Formula & Case & Functional & Remark & Initial-state O 1s core-level shift (CLS) from the mean O binding energy in the defect-free film [eV] & O 1s binding energy shift without final-state effects, relative to the same atom in the absence of the defect [eV] \\
\hline
InGaZnO$_4$ (amorphous, low density, 5.53 g/cm³) & O atom (neighbours Zn at 1.95 Å (which has 3 O), Zn at 1.95 Å (4 O), In at 2.08 Å (5 O); 3.38 Å from the defect) at an O vacancy (charge 0; the missing O was bonded to 1 In, 1 Ga and 2 Zn; nearest metals In at 1.9 Å, Zn at 2.0 Å, Zn at 2.2 Å, Ga at 2.3 Å and Zn at 3.6 Å) & r²SCAN & not checked against measurements; a learned potential made the glass; with the core hole its sign may differ & -0.46 & -0.69 \\